Computed values

With HSE06+D3(BJ), we obtain for palladium dioxide (P-3m1, No. 164) (same cell size and shape as NiO2) a calculated smallest direct gap of 2.686 eV.

Calculations on PbFe2I6 (C2/m, No. 12) (same cell size and shape as PbMn2I6) with rVV10 yield a net moment of 0.89 μB per atom.

With WC, we obtain for antiperovskite Ti3AlC (-1.2% isotropic strain within the (001) plane) a density of states within about 0.2 eV of the Fermi level of 0.594 states/eV per atom, an energy relative to the unstrained cell of 4.931 meV/atom and a mean in-plane stress, positive in tension of -4.779 GPa.

Calculations on AuPbAs (P3m1, No. 156) (same cell size and shape as AuSbAs) with r2SCAN yield a mean distance to the nearest neighbour of 2.665 Å and a mean distance from the Pb site to its 6 nearest neighbours of 2.949 Å.

With MACE-MPA-0 (machine-learned potential), we obtain for Ti5Ir (Cmmm, No. 65) a bulk modulus of 142 GPa.

With PET-OMAD-S (machine-learned potential), we obtain for Mg3Hf3Ir3In2Ga (Imm2, No. 44) a transverse speed of sound in a polycrystal of 1.863 km/s and an elastic Debye temperature of 242.7 K.

With PBEsol, we obtain for LiIr2Ge2 (I4/mmm) (remark: without LO-TO splitting) a top optical phonon of 307 cm⁻¹.

Calculations on cadmium selenide (P42/mnm, No. 136) ([110]–[001] shear strain: +3.6%) with LDA yield a calculated smallest direct gap of 0.384 eV. Measurements on unstrained CdSe (α, P63mc) find a band gap of 1.74 eV (298 K).